Computed values

[r2SCAN ΔSCF on r2SCAN+rVV10 geometries] a-SiO2 (4.1 OH/nm²), Si atom (bonded to 2 H, and to O of the surface) of intact adsorbed SiH2, coverage 0.69 per nm² (remark: not checked against measurements; one small patch, and a learned potential made the glass; the surface is metastable, as it has a lower form; at best metastable, as a reacted form is lower): Si 2p3/2 chemical shift referenced to the silicon atom bonded to 2 H in the free SiH2 molecule = -2.13 eV, ΔBE_initial(Si 2p3/2) vs. Si bonded to 2 H in SiH2(g) = -0.61 eV, screening contribution to the Si 2p3/2 binding energy shift with respect to Si bound to 2 H atoms in gaseous SiH2 = -1.52 eV
[r2SCAN ΔSCF on r2SCAN+rVV10 geometries] monoclinic HfO2(-111) hydroxylated to 2.3 bridged and 2.3 terminal OH groups/nm², Si atom (bonded to N and 3 C) of intact adsorbed SiMe3(NMe2), coverage 0.76 per nm² (remark: not checked against measurements): Si 2p3/2 core-level shift relative to Si bonded to N and 3 C in gas-phase SiMe3(NMe2) = 0.06 eV, initial-state part of the Si 2p3/2 shift (relative to Si bonded to N and 3 C in gaseous SiMe3(NMe2)) = 1.10 eV, final-state (screening) part of the Si 2p3/2 shift (relative to Si bonded to N and 3 C in gaseous SiMe3(NMe2)) = -1.04 eV
[RPBE ΔSCF on r2SCAN+rVV10 geometries] clean (010)-oriented NiSi surface (Pnma convention, b shorter than a and c), Si atom (in C6H18N3Si; bonded to 3 N, and to Si of the surface) of reacted SiH(NMe2)3 (split into C6H18N3Si (on Si) and H (on Ni)), coverage 0.89 per nm² (remark: not checked against measurements; the thin slab distorts; the surface is metastable, as it has a lower form; other products may be lower): core-level Si 2p3/2 binding-energy shift (relative to Si bonded to H and 3 N in gaseous SiH(NMe2)3, after adding the adsorbate-free surface's work function) = -0.11 eV
[HSE06 ΔSCF on r2SCAN+rVV10 geometries] clean AlN(10-10), Si atom (in C3H9Si; bonded to 3 C, and to N of the surface) of reacted SiMe3Cl (split into C3H9Si (on Al and N) and Cl (on Al)), coverage 1.08 per nm² (remark: not checked against measurements; other products may be lower): Si 2p3/2 binding energy minus that of Si bonded to 3 C and one Cl in Si(CH3)3Cl gas = -1.11 eV
[HSE06 ΔSCF on r2SCAN+rVV10 geometries] pristine (0001) facet of α-phase Al2O3, Si atom (bonded to 2 H and 2 N, and to O of the surface) of intact adsorbed SiH2(NEt2)2, coverage 0.73 per nm² (remark: not checked against measurements; partly dissociated, with a bond stretched by over 18%): core-level Si 2p3/2 binding-energy shift (relative to Si bonded to 2 H and 2 N in gaseous SiH2(NEt2)2) = 0.40 eV
[RPBE ΔSCF on r2SCAN+rVV10 geometries] bare cubic TaN(100), distorted, Si atom (in ClH2Si; bonded to 2 H and Cl, and to Ta of the surface) of reacted SiH2Cl2 (split into ClH2Si (on Ta) and Cl (on Ta)), coverage 0.65 per nm² (remark: not checked against measurements; the thin slab distorts; the surface is metastable, as it has a lower form; the slab is probably too thin, so it may be 0.4 eV off; other products may be lower): chemical shift of the silicon 2p3/2 binding energy relative to Si with 2 H and 2 Cl neighbours in SiH2Cl2 vapour, with the surface's pre-adsorption work function added = -5.01 eV
[RPBE ΔSCF on r2SCAN+rVV10 geometries] adsorbate-free Ir (111) facet, Si atom (bonded to 4 O) of intact adsorbed Si(OEt)4, coverage 0.98 per nm² (remark: not checked against measurements): core-level Si 2p3/2 binding-energy shift (relative to Si bonded to 4 O in gaseous Si(OEt)4, after adding the adsorbate-free surface's work function) = 0.47 eV
[PBEsol ΔSCF on r2SCAN+rVV10 geometries] clean RuAl(110), Si atom (in ClSi; bonded to Cl, and to 2 Ru of the surface) of reacted Si2Cl6 (split into Cl3Si2 (on Ru) and 3 × Cl (on Al and Ru)), coverage 1.00 per nm² (remark: not checked against measurements; other products may be lower): Si 2p3/2 XPS chemical shift vs. Si bonded to 3 Cl and Si in Si2Cl6 vapor with the adsorbate-free substrate's work function added = -3.99 eV
[r2SCAN ΔSCF on r2SCAN+rVV10 geometries] clean monoclinic ZrO2(-111) surface, Si atom (bonded to N and 3 C; one of 2 alike) of intact adsorbed SiMe3(NHSiMe3), coverage 0.75 per nm² (remark: not checked against measurements; at best metastable, as a reacted form is lower): core-level Si 2p3/2 binding-energy shift (relative to Si bonded to N and 3 C in gaseous SiMe3(NHSiMe3)) = 0.12 eV, initial-state part of the Si 2p3/2 shift (relative to Si bonded to N and 3 C in gaseous SiMe3(NHSiMe3)) = 1.15 eV, final-state (screening) part of the Si 2p3/2 shift (relative to Si bonded to N and 3 C in gaseous SiMe3(NHSiMe3)) = -1.03 eV
[r2SCAN ΔSCF on r2SCAN+rVV10 geometries] (2×2)-O/Ru(0001) (0.25 ML, hcp hollow), Si atom (bonded to F and 3 C) of intact adsorbed SiMe3F, coverage 0.99 per nm² (remark: not checked against measurements; the hole is probably overscreened in this small cell): core-level Si 2p3/2 binding-energy shift (relative to Si bonded to F and 3 C in gaseous SiMe3F, after adding the adsorbate-free surface's work function) = -0.21 eV, final-state (screening) part of the Si 2p3/2 shift (relative to Si bonded to F and 3 C in gaseous SiMe3F, after adding the adsorbate-free surface's work function) = -1.48 eV
[PBEsol ΔSCF on r2SCAN+rVV10 geometries] bare Mo(110), Si atom (in SiH3; bonded to 3 H, and to 3 Mo of the surface) of the adsorbed product of the step SiH4 → SiH3* + H*, coverage 0.89 per nm² (remark: not checked against measurements; the product may have lower forms): Si 2p3/2 CLS relative to Si coordinated to 4 H in an isolated SiH4 molecule, with the pre-adsorption surface work function added = -2.58 eV
[r2SCAN ΔSCF on r2SCAN+rVV10 geometries] amorphous InGaZnO4 with 6.9 OH per nm², Si atom (in ClHSi; bonded to H and Cl, and to 2 O of the surface) of the adsorbed product of the step O-H* + O-SiHCl2* → (O)2SiHCl* + HCl (earlier: SiHCl3 binds at O-H and loses Cl as HCl), coverage 0.86 per nm² (remark: not checked against measurements; one small patch, and a learned potential made the glass; the surface is metastable, as it has a lower form; the product may have lower forms): Si 2p3/2 CLS (ref. Si bonded to H and 3 Cl in SiHCl3 gas) = -2.68 eV, initial-state part of the Si 2p3/2 shift (relative to Si bonded to H and 3 Cl in gaseous SiHCl3) = -1.89 eV, final-state (screening) part of the Si 2p3/2 shift (relative to Si bonded to H and 3 Cl in gaseous SiHCl3) = -0.79 eV
[PBEsol ΔSCF on r2SCAN+rVV10 geometries] β-Si3N4(0001) termination carrying 6.0 NH2 + 6.0 NH per nm², Si atom (in Cl4Si2; bonded to 3 Cl and Si, and to N of the surface) of the adsorbed product of the step N-H* + N-Si(SiCl3)Cl2* → (N)2Si(SiCl3)Cl* + HCl (earlier: Si2Cl6 binds at N-H and loses Cl as HCl; SiCl3 = trichlorosilyl), coverage 0.67 per nm² (remark: not checked against measurements; the product may have lower forms): Si 2p3/2 binding energy shift relative to Si bonded to 3 Cl and Si in gas-phase Si2Cl6 = -3.13 eV